1. β-Ga2O3 [C2/m], Ge on Ga's site next to N on O's site, charge 0, on the Ga site with 4 O at 1.84 to 1.87 Å and the O site with 4 Ga at 1.87 to 2.07 Å, atom: O with 1 Ge at 1.80 Å and 2 Ga at 1.88 to 1.99 Å, 1.8 Å from the defect: DFT-r2SCAN O Bader charge q (ground state) -1.30 e, Bader charge difference Δq of O (defective minus pristine crystal) 0.00 e
2. GaP [F-43m], Frank partial bounding an intrinsic stacking fault, Burgers vector 1/3⟨111⟩, line along ⟨110⟩, fault plane (111), core structure: 5/7 ring, with every atom fourfold, dipole array with cores 16 Å apart: dielectric-dependent r²SCAN hybrid on r²SCAN geometries (remark: not checked against measurements; the cell has little or no gap, so it may not be converged; an electronic state is unsure) total energy per unit length of dislocation line, E_core + E_el + E_SF, Ga/P core average 1.288 eV/Å
3. clean RuAl(110), Si atom (bonded to 2 H, and to 2 Ru and 2 Al of the surface) of intact adsorbed SiH3, adsorption density 1.00 nm⁻²: r²SCAN+rVV10 (remark: partly dissociated, with a bond stretched by over 18%; at best metastable, as a reacted form is lower) Si–H bond length 1.49 Å, shortest Si–Ru bond length to the surface 2.58 Å, max. Si-Ru bond length (adsorbate-substrate) 2.65 Å, r(Si_ads–Al_surf) 2.60 Å, height above the topmost non-hydrogen atom of the adsorbate-free surface 1.9 Å
4. clean TiN(100), HfCl4 adsorbed on a full inhibitor layer of butylphosphonic acid (bound by BuPO3H2 → PC4H10O3* + ½ H2; 5.6 per nm²), 1.78 nm² supercell: r²SCAN+rVV10 (remark: not checked against measurements; its electronic state is in doubt) molecular adsorption energy (negative if bound) -0.32 eV
5. amorphous In-Ga-Zn oxide (In:Ga:Zn = 4:2:3), O atom (bonded to 3 In and 1 Zn; 3.03 Å from the defect) at interstitial H (charge -1; as a hydroxyl; nearest metals In at 2.3 Å, Zn at 2.5 Å, In at 2.6 Å, Zn at 2.8 Å and In at 2.9 Å): HSE06 on r²SCAN geometries (remark: such values missed their lab check; a learned potential made the glass; metals trap two of the electrons, and in HSE06 such forms are almost never as stable as charge +1; includes a lasting rearrangement of the glass) ¹⁷O quadrupole coupling C_Q (eQV_zz/h) -3.47 MHz
6. GaH⁻ + PH3 channel of dissociative attachment to GaH(PH3) in the gas phase: PBE0-D3(BJ)//ωB97X-D3(BJ) (remark: not checked against measurements) thermochemical threshold at 0 K 0.10 eV
7. Al [Fm-3m], exchange of a solute Pt atom with a neighboring Al vacancy, 2.83 Å hop along (0, 0.5, 0.5) in fractional coordinates: RPBE + a wind-force scattering model (remark: the same calculation in r2SCAN missed its lab check) wind effective charge–resistivity product K for current along the hop direction (negative if the atom is pushed with the electrons) -379 μΩ-cm
8. Ru(dmpd) adsorbed on Ru(10-15), dmpd: 2,4-dimethylpentadienyl: rev-vdW-DF2 (remark: this method missed its lab check) ΔE_f (vs. Ru(s), CH4(g), H2(g)) 3.85 eV
9. Ir(111), with a quarter layer of O in fcc hollows (2×2), surface O atom (bonded to Ir, and to S of the adsorbate; 0.8 Å above the adsorbate-free surface's top heavy atom) beside intact adsorbed SO2, coverage 0.98 per nm²: r²SCAN ΔSCF on r²SCAN+rVV10 geometries (remark: a bond of the surface opens) O 1s BE (vs. E_F, one-point calibration to experiment) 530.41 eV
10. Si2Cl6–graphene adsorption complex (freestanding sheet), not dissociated, surface concentration 0.77E14 cm-2: r²SCAN+rVV10 (remark: not checked against measurements) adsorption energy E_ads (negative = exothermic) -0.47 eV
11. Ga-doped layered hexagonal Al0.75Sc0.25N (33.3% of cation sites, layers held flat), σ = 0, single SQS configuration, Al20Ga16Sc12N48: r²SCAN+rVV10 average volume per cation 22.01 Å³, axial ratio 1.288
12. amorphous Si3N4 surface with 4.3 NH2 nm⁻² and 4.3 NH nm⁻², reaction N-[C2H6ClSi]* + MoCl5 → N-MoCl4* + [C2H6ClSi]Cl at a full inhibitor layer of dichlorodimethylsilane (bound by SiMe2Cl2 + H* → SiC2H6Cl* + HCl; 2.6 per nm²), 1.16 nm² supercell: optB88-vdW//r²SCAN+rVV10 (remark: not checked against measurements; from a constrained structure, not a true saddle; its edge-sharing tetrahedra may be unusually reactive; one patch of a glass that a learned potential made; the slab has a lower form) transition-state level, with the zero of energy at the separated reactants 2.95 eV
13. polar orthorhombic HfO2 [Pca2_1], vacancy–vacancy complex (V(O)–V(O)), charge +1, spin 1/2, on the O site with 3 Hf at a mean 2.10 Å and the O site with 4 Hf at a mean 2.18 Å, about C1 symmetry, nucleus: O with 4 Hf at 2.12 to 2.29 Å, 2.12 Å from the atom with the most spin: r²SCAN on HSE06 geometries (remark: the electron may be partly the host's own; in a test radical the isotropic part was over 25% off the all-electron value) ¹⁷O isotropic hyperfine coupling constant -11.0 MHz, ¹⁷O axial hyperfine parameter b with A∥ = a + 2b -1.88 MHz
14. a-InGaZnO (In:Ga:Zn = 1:1:2), Ga atom (with a share of the trapped electrons; neighbours O at 1.87, 1.88 and 1.89 Å; nearest metal Ga at 2.55 Å; 1.83 Å from the defect) at an O vacancy (charge 0; the missing O was bonded to 2 Ga and 1 Zn; nearest metals Ga at 1.5 Å, Ga at 1.8 Å, Ga at 3.2 Å, Zn at 3.3 Å and Zn at 3.4 Å): DFT-r2SCAN (remark: not checked against measurements; a learned potential made the glass; includes a lasting rearrangement of the glass; with the core hole its sign may differ) initial-state contribution to the Ga 1s binding energy shift from the average over Ga atoms in the defect-free film -0.14 eV, ΔE_B(Ga 1s, initial state) with respect to the same site in the defect-free cell 0.21 eV
15. ZnInGaO4 [R3m], W on In's site: r²SCAN with HSE06 band edges (remark: such peaks were too low in GaN) luminescence peak if a centre of charge +2 captures a hole radiatively 1.04 eV
16. gas-phase dissociative ionization e⁻ + BMeI → BMe + I⁺ + 2 e⁻: r²SCAN-D4//ωB97X-D3(BJ) (remark: not checked against measurements) thermochemical threshold at 0 K 13.31 eV